Formula, Space group, System, Method, Remark, Result
clean Ni(111) single-crystal surface, -, "ordered monolayer of the sulfonic acid C6H6O3S (R-SO3H → RSO3* + ½ H2, R = phenyl), 4.81 molecules per nm², 2 per cell", rev-vdW-DF2, this kind of calculation missed its lab check; such tilts were far too large, avg. tail tilt vs. surface normal 0.5 °
bare Mo(110), -, "band of the up-and-down vibration of H bonded to three Mo (mixed with the in-plane vibration of H bonded to three Mo; one mode per cell) at the reacting site after the step OH* → O* + H* (earlier: OH is adsorbed alone), 1.1 nm² cell", rev-vdW-DF2, such values missed their lab check in r2SCAN+rVV10; the product may have lower forms, harmonic vibrational frequency 1159 cm^-1
(101)-oriented alpha-cristobalite SiO₂ with 4.9 Q3 Si-OH surface sites per nm², -, "band of the Si-O stretch of OH bonded to Si (mixed with the bend of OH bonded to Si; motion of the slab's own bonds; 6 modes per cell) at the reacting site after the step Hf-O-H* + TiCl4 → Hf-O-TiCl3* + HCl (earlier: HfCl4 binds at O-H and loses Cl as HCl, then H2O replaces the grafted group's Cl with OH, releasing HCl (three times)), 1.6 nm² cell", GGA-PBEsol, such values missed their lab check in r2SCAN+rVV10; the product may have lower forms, harmonic band position averaged over modes with intensities as weights 935 cm^-1
layered hexagonal (held flat) ZnO with Ce on 4.17% of the cation sites and compensating vacancies on 4.17% of the cation sites, -, "stress-free, one quasi-random Zn44Ce2O48 cell", GGA-PBEsol, not checked against measurements, a-axis length 3.423 Å; cell length c 4.488 Å
C diffusion along the fcc Ir Σ3[11̄0](111) STGB, -, -, GGA-PBEsol, the same calculation in r2SCAN missed its lab check, substitutional C energy relative to the most stable C site there 0.66 eV; interstitial carbon energy relative to the most stable carbon state there 0.00 eV
"hydroxylated monoclinic ZrO2(-111), with 4.5 bridging OH per nm²", -, "surface Zr atom (bonded to 7 O and H; 1.2 Å below the adsorbate-free surface's top heavy atom) beside intact adsorbed SiH2(NEt2)2, coverage 0.75 per nm²", r2SCAN ΔSCF on r2SCAN+rVV10 geometries, "its lab check passed, but had no case like this; a bond of the surface opens; less sure for a transition metal in a compound", ΔEB(Zr 3d5/2) relative to the substrate line 0.24 eV; initial-state contribution to the substrate-referenced zirconium 3d5/2 binding-energy shift 0.26 eV; final-state (screening) contribution to the Zr 3d5/2 binding energy shift from the substrate line -0.02 eV
non-crystalline Y₂Si₂O₇, -, "one Kr atom, at one cell's lowest site, centred 2.43 Å from the nearest atom of the undisturbed glass, closest contact Kr to O 2.86 Å, at rest", r2SCAN+rVV10, a learned potential made the glass; bonds of the glass change, "ω_harm of the guest (highest mode, fixed host) 160 cm^-1; rigid-host harmonic frequency ω of guest mode 2 (in descending order of frequency) 110 cm^-1; harmonic wavenumber ν̃ of the 3rd highest guest mode in a rigid glass matrix 100 cm^-1"
Os, P63/mmc, "free-standing 1.08 nm thick (0001) film, 5 atomic layers, with 7.7 H atoms/nm² adsorbed in an ordered layer on the top face, 300 K, current along [1-100]", r²SCAN, not checked against measurements, Sharvin conductance per unit width 20.0 G₀/nm; ballistic conductance normalised to cross-sectional area 1.43 ×10¹⁵ S/m²; (G_bal/A)/(G_bal/A)_bulk 1.28; σ/σ_bulk (same constant τ) 0.908; fraction of the adsorbate-free film's ballistic conductance along the same lattice direction 0.921
Hf(cyclo[CCHCHCHCH])CpCl2 adsorbed on Si-terminated HfSi(210) (axes b < c < a), -, -, rev-vdW-DF2, "an adsorbate's ring lies on the surface, and has nearly left its metal", max. C-C bond length (adsorbate) 1.47 Å; longest intra-adsorbate Hf-Cl bond length 2.45 Å
uncovered (0001) face of ruthenium, -, "band of the wag of CH2 bonded to C and two Ru (mixed with the twist of CH2 bonded to C and two Ru; the higher in wavenumber of 2 such; one mode per cell) at the reacting site after the step Et* → CH2=CH2* + H* (earlier: Et is adsorbed alone), 1.0 nm² cell", r2SCAN+rVV10, the product may have lower forms, share of the assigned vibration in the band 63 %
amorphous In-Ga-Zn oxide (In:Ga:Zn = 2:1:3), -, "Zn atom (bonded to 4 O; 3.24 Å from the defect) at interstitial H (charge -1; as a hydroxyl; nearest metals Zn at 2.4 Å, Ga at 2.4 Å, Zn at 2.4 Å, Zn at 2.7 Å and Ga at 3.1 Å)", r²SCAN, "such values missed their lab check; a learned potential made the glass; it may ionize in a larger cell; metals trap two of the electrons, and in HSE06 such forms are almost never as stable as charge +1; the sign means little, as η is near 1", ⁶⁷Zn quadrupolar coupling constant C_Q -16.4 MHz; electric-field-gradient (EFG) asymmetry η 0.94
polar Pca2₁ phase of ZrO₂ with 6.25 cat.% La and 3.12 cat.% Mo, -, "stress-free, one quasi-random Zr29La2MoO64 cell, uniform polarization reversal with oxygen crossing the cation planes, through Pbcm", r2SCAN+rVV10, -, average relative displacement of anions and cations on polarization reversal 0.720 Å; mean effective charge of an anion over its switching displacement -2.02 e